DFT results

According to optB86b-vdW on r²SCAN geometries, a Ge substitutional on N (GeN) in Ta4N5 [I4/m] (the lowest of the inequivalent sites) (remark: not checked against measurements) has a Ge impurity formation energy, referenced to bulk Ge and N2 of 5.44 eV.
According to r²SCAN+rVV10//rev-vdW-DF2, the reaction Al(CH3CH(CH2)CH3)(acac)* → Al(CH3CH(CH2)CH3)* + acac* on Al-terminated NiAl(100) (acac: acetylacetonate) (remark: the same calculation in rev-vdW-DF2 missed its lab check) has an activation energy from the adsorbed reactant of 1.10 eV.
According to r²SCAN ΔSCF on r²SCAN+rVV10 geometries, an O atom (bonded to C, and to Ga of the surface; accepting an H bond from O) of intact adsorbed HCOOH on hydroxylated β-Ga2O3(010) surface with 5.8 terminal and 5.8 bridging OH groups per nm² (coverage 0.73 per nm²) (remark: not checked against measurements; partly dissociated, with a bond stretched by over 18%; at best metastable, as a reacted form is lower) has a ΔBE(O 1s) vs. O bonded to C in HCOOH(g) of -1.06 eV, an O 1s BE shift, initial-state part (reference: O bonded to C in gas-phase HCOOH) of 0.86 eV and an electronic relaxation part of the oxygen 1s XPS shift, referenced to O attached to C in HCOOH vapour of -1.92 eV.
According to r²SCAN+rVV10 with HSE06 band edges, Fe in an interstitial position (Fe_i) in ordered In0.75Al0.25As [P-43m] (an ordered alloy, in the growth that favours it most, with chemical potentials relative to the elements of -0.01 eV for Fe) (remark: a lower state may be missing; not checked against measurements) has a defect formation energy of the +3 charge state for EF at the valence band edge of 0.87 eV, a defect formation energy of the +2 charge state for EF at the valence band edge of 0.80 eV, a defect formation energy of the +1 charge state for EF at the valence band edge of 1.36 eV and an E_form (EF at midgap) of 1.84 eV.
According to r²SCAN+rVV10, the reaction SiH2Cl2 → SiH2Cl* + Cl* (dissociative adsorption) on bare monoclinic ZrO2(-111) (1.33 nm² cell) (remark: this method missed its lab check on barriers; a lower path may exist; no saddle was found; the barrier from the intact adsorbed state is unknown) has a forward barrier relative to the initial state of the path of 0.00 eV.
At the r2SCAN meta-GGA level, an N vacancy plus H close to the interface between Si3N4 and a polar face of Al0.25Ga0.75N (1.4 Å into the Al0.25Ga0.75N from interface 1, the metal face, (0001), of Al0.25Ga0.75N against Si3N4) (remark: one site in one model; not checked against measurements) shows a dissociation energy for release of a free H atom, defect charge q = 0 in both initial and final states of 2.39 eV, a dissociation energy for release of a free H atom, defect charge q = -1 in both initial and final states of 1.81 eV and a H binding energy Eb (free-atom reference, positive if bound, EF at the Al0.25Ga0.75N CBM) of 2.39 eV.
According to r2SCAN meta-GGA, an O atom (bonded to 2 In and 1 Ga; 3.76 Å from the defect) at interstitial H (charge +1; as a hydroxyl; nearest metals Ga at 2.4 Å, In at 2.8 Å, Ga at 2.8 Å, In at 3.0 Å and Ga at 3.1 Å) in amorphous In-Ga mixed oxide with a molar In-to-Ga ratio of 1:2 (remark: such values missed their lab check; a learned potential made the glass) has a NQCC C_Q for ¹⁷O of 5.33 MHz and a quadrupole asymmetry parameter η of 0.12.
According to rev-vdW-DF2, the reaction Ni(CH2CHCH2)(Cp)* → Ni(CH2CHCH)(Cp)* + H* on Si-terminated NiSi2(111) precovered with 5.2 CH3 per nm² (1.15 nm² cell) (remark: this method missed its lab check on clean surfaces' barriers; it binds differently on the clean surface) has a TS energy shift, covered minus clean surface, gas-referenced of 0.97 eV.
At the HSE06 ΔSCF on r²SCAN+rVV10 geometries level, a C atom (in CH3; bonded to 3 H, and to Si of the surface) of reacted GaMe3 (split into C2H6BrGa (with Br from the slab, with no bond to the surface) and CH3 (on Si)) on bromine-passivated Si(100)-2×1 surface with a single Br on every dimer atom (coverage 0.85 per nm²) (remark: its lab check passed, but had no case like this; other products may be lower) shows a binding energy Eb of the carbon 1s level with respect to the vacuum level of the surface without adsorbates (calibrated to one measured line) of 289.02 eV.
According to transition-state theory on rev-vdW-DF2//r²SCAN+rVV10, the etch step *NH2 + *NH → *N + NH3(g) (NH3 forming from NH2 and a neighbouring NH; once the site has reacted with 3 HBr) on clean β-Si3N4(0001) surface (1.50 nm² cell) (remark: not checked against measurements; the initial surface may have a lower form; the products lie above the transition state; the surface is metastable, as it has a lower form) has a log (base 10) of the elementary rate constant for barrier crossing, in 1/s, at a temperature of 25 °C of -3.8, a log (base 10) of the elementary rate constant for barrier crossing, in 1/s, at a temperature of 250 °C of 3.5 and a log (base 10) of the elementary rate constant for barrier crossing, in 1/s, at a temperature of 600 °C of 7.4.
According to LAK on r²SCAN geometries, an O atom (bonded to 1 In and 3 Zn; 2.94 Å from the defect) at an O vacancy (charge +2; the missing O was bonded to 2 In and 1 Zn; nearest metals In at 2.3 Å, Zn at 2.4 Å, In at 2.6 Å, Zn at 2.9 Å and In at 3.1 Å) in amorphous phase of In-Ga-Zn-O with 4:1:1 cation stoichiometry (remark: such values missed their lab check; a learned potential made the glass) has a NQCC C_Q for ¹⁷O of -0.81 MHz.
According to RPBE-D3//r²SCAN+rVV10, Ti(NMe2)4 adsorbed on bare GaAs(110) (coverage 0.74 per nm², intact) (remark: the same calculation in r2SCAN+rVV10 missed its lab check) has an adsorption energy (negative if bound) of -0.99 eV.
At the LAK on r²SCAN geometries level, an O atom (neighbours Ga at 1.86 Å (which has 4 O), Ga at 2.00 Å (5 O), Ga at 2.05 Å (5 O), In at 2.42 Å (6 O); 2.88 Å from the defect) at interstitial H (charge -1; as H on metal; nearest metals Ga at 1.9 Å, In at 1.9 Å, Ga at 3.0 Å, Ga at 3.2 Å and Ga at 3.5 Å) in amorphous In-Ga oxide (In:Ga = 1:5) (remark: such values missed their lab check; a learned potential made the glass; usually not the lowest form at this charge) shows a NQCC C_Q for ¹⁷O of 2.70 MHz and a quadrupole asymmetry parameter η of 0.65.
At the r2SCAN meta-GGA level, Be diffusion along the coincidence-site-lattice interface between Rh(111) and Al-terminated α-Al2O3(0001) (matched at 3:1 surface cells, rotated by 30°, Al2O3 strained by -2.2% and -2.2%) (remark: this method missed its lab check; an idealized interface; the cell's two interfaces act on each other across the thin layer) shows a segregation energy from the energetically most favorable site in bulk rhodium (negative if exothermic) of -1.73 eV.
At the HISS level, a N substitutional on S (NS) in 2H-tungsten disulfide (net spin 1 μB at charge 0 and 0 μB at charge -1) shows a ΔQ (0/-1) of 0.60 amu^½ Å and a maximum displacement of any atom between the q = 0 and q = -1 geometries of 0.03 Å.
According to r²SCAN+rVV10, a freestanding (111)-oriented Hf0.5Zr0.5O2 thin film 10 cation layers thick, cut from the ferroelectric orthorhombic Pca2_1 phase (polar axis c, Hf and Zr in alternate planes, bare) (remark: not checked against measurements; the k-mesh can miss a band edge) has an ionisation energy of the positively polarised face of 3.26 eV, an ionisation potential at the negatively polarised face of 7.22 eV, an E_vac − E_CBM at the positive polar face of 2.49 eV, a χ (P⁻ surface) of 6.45 eV and a calculated Eg (counting any surface states) of 0.77 eV.
At the r2SCAN meta-GGA level, a Zn atom (bonded to 4 O; 3.90 Å from the defect) at an O vacancy (charge +2; the missing O was bonded to 2 In and 1 Zn; nearest metals In at 2.4 Å, Zn at 2.6 Å, In at 2.8 Å, In at 3.0 Å and In at 3.1 Å) in amorphous In-Zn oxide (In:Zn = 2:1) (remark: not checked against measurements; a learned potential made the glass; without the cell's charged background, about 0.2 eV higher per unit of positive charge; with the core hole its sign may differ) shows an initial-state contribution to the Zn 1s binding energy shift from the average over Zn atoms in the defect-free film of -0.29 eV and an initial-state contribution to the Zn 1s binding energy shift, referenced to the same atom with no defect present of -0.21 eV.
According to B3LYP-D4/C-PCM with no outer waters, aqueous [Zr(HPO4)(OH)(H2O)4]⁺ (pentagonal bipyramidal, singlet, ligand bound by 2 phosphoryl O, protonated at phosphoryl O; ligand, in any protonation state: phosphate) has a maximum harmonic frequency ω_max of 3873 cm-1.
At the PBEsol on r²SCAN geometries level, Cd migration by the interstitial mechanism in ZrSi2 [Cmcm] (axes c < a < b) (remark: not checked against measurements) shows an energy barrier for migration parallel to [001] of 1.09 eV, a barrier to migration parallel to the (010) plane of 1.11 eV, an upper bound on the migration barrier for three-dimensional diffusion of 3.38 eV and a transition-state solution energy of Cd, highest saddle, vs. elemental bulk Cd of 4.82 eV.
At the r²SCAN+rVV10 level, MeOH adsorbed on bare 4H-SiC(11-20) (coverage 0.93 per nm², intact) (remark: at best metastable, as a reacted form is lower in r2SCAN+rVV10) shows a deformation energy of the substrate of 0.31 eV, a deformation energy of the adsorbate of 0.19 eV, an interaction energy of the deformed adsorbate and surface of -2.28 eV, a nonlocal correlation contribution to the adsorption energy (dispersion) of -0.22 eV, a change in zero-point energy upon adsorption of 0.04 eV and a highest-frequency harmonic mode of the adsorbate of 3164 cm-1.
According to r²SCAN on HSE06 geometries, Ga on Al's site next to Mg on Al's site in α-Al2O3 [R-3c] (charge +2, spin 3/2, about C1 symmetry, nucleus: O with 4 Al at 1.87 to 2.02 Å, 4.47 Å from the atom with the most spin) has a ¹⁷O NQCC of -1.05 MHz and a site spin magnetisation (Voronoi-cell integration) of 0.146 electrons.
According to rev-vdW-DF2, the elementary step Rh(acac)(CO)2* → Rh(acac)(CO)* + CO* on the rhodium (211) surface predosed with 5.6 Al per nm² (1.78 nm² cell, acac: acetylacetonate) (remark: this method missed its lab check on clean surfaces' barriers; the clean surface's value is doubtful; it binds differently on the clean surface) has a TS energy shift, covered minus clean surface, gas-referenced of -1.31 eV.
According to rev-vdW-DF2//r²SCAN+rVV10, the ligand transfer F* + SiCl(CH3)3 → Cl* + SiF(CH3)3, which hands Cl to a top Al atom (originally bonded to 5 F) on α-AlF3(01-12) at its fivefold site (1.92 nm² cell) (remark: not checked against measurements) has a ΔE_min of the bound states found relative to the separated reactants of -1.61 eV.
At the r2SCAN meta-GGA level, an O atom (bonded to 1 Ga and 2 Zn; 3.04 Å from the defect) at an O vacancy holding one H (charge -1; as H on metal; the missing O was bonded to 4 Zn; nearest metals Zn at 1.9 Å, Zn at 2.0 Å, Zn at 2.1 Å, Zn at 2.2 Å and Zn at 3.4 Å) in amorphous Ga-Zn mixed oxide with a molar Ga-to-Zn ratio of 1:5 (remark: such values missed their lab check; a learned potential made the glass; it may ionize in a larger cell; metals trap two of the electrons, and in HSE06 such forms are almost never as stable as charge +1) shows a NQCC C_Q for ¹⁷O of 5.36 MHz and a quadrupole asymmetry parameter η of 0.18.